formula & space group & case & method & remark & result \\
\hline
AlGa$_{2}$In$_{3}$P$_{6}$ & P3m1, #156 & gallium-site lead (site 1 of 2), 1 in every 6 substituted & PBEsol+D3(BJ) & doubtful & net spin magnetization integrated over the cell 0.197 μ_B; largest local magnetic moment (spin contribution) 0.021 μ_B \\
MnSeO3 & Pnma & - & DFT-LDA & not the ground state & net magnetic moment μ 1.00 Bohr magnetons per atom \\
indium(II) selenide (InSe) & R3m, #160 & 2D slab, 1-layer & PBEsol+D3(BJ) & - & ionization potential (IP) 5.83 eV \\
Tl2As2TiS6 & P-3 & (10-10) surface, 11.4 Å film & PW91 & - & ionization potential (IP) 4.88 eV \\